DFT results

With DFT (r2SCAN), we obtain for an O atom (bonded to 3 In and 1 Ga; 3.61 Å from the defect) at interstitial H (charge -1; as H on metal; nearest metals Zn at 1.6 Å, Zn at 1.8 Å, In at 2.7 Å, In at 2.7 Å and Zn at 3.2 Å) in amorphous InGaZnO4 (remark: such values missed their lab check; a learned potential made the glass; usually not the lowest form at this charge; includes a lasting rearrangement of the glass) a C_Q (e²qQ/h) of ¹⁷O of -1.32 MHz and a η_Q of 0.38.